Calculated properties

We ran r²SCAN on HSE06 geometries on a magnesium dopant on a germanium site (MgGe) in alpha-quartz germanium dioxide (P3_121) (charge +2, spin 2, about C1 symmetry, nucleus: Ge with 4 O at 1.72 to 1.82 Å, 4.24 Å from the atom with the most spin) (remark: a lower, rearranged state exists; the ground state is unsure) and found that its quadrupole coupling eQVzz/h of ⁷³Ge is -34.6 MHz and its net spin on the atom (in its Voronoi cell) is -0.011 electrons.
We ran DD-PBE0 on HSE06 geometries on Ge on Al's site next to Hf on Al's site in wurtzite AlN (P63mc) (charge -1, spin 1/2, about Cs symmetry, nucleus: Ge with 3 N at 1.99 to 2.00 Å and 1 Hf at 2.59 Å, part of the defect, 2.59 Å from the atom with the most spin) and found that its quadrupole coupling eQVzz/h of ⁷³Ge is 62.6 MHz and its net spin on the atom (in its Voronoi cell) is 0.169 electrons.
When a germanium–gallium defect pair (GeAl–GaAl) in α-alumina (R-3c) (charge 0, spin 1/2, about C3 symmetry, nucleus: Ge with 6 O at 1.97 to 2.12 Å, part of the defect and with the most spin) is calculated with hybrid DFT (HSE06) (remark: this charge is never the stable one), the quadrupole coupling eQVzz/h of ⁷³Ge is -12.8 MHz, the field-gradient asymmetry η is 0.00, the net spin on the atom (in its Voronoi cell) is 0.392 electrons, the net s spin on the atom (in its PAW sphere) is 0.431 electrons, the net p spin on the atom (in its PAW sphere) is -0.004 electrons and the net d spin on the atom (in its PAW sphere) is -0.001 electrons.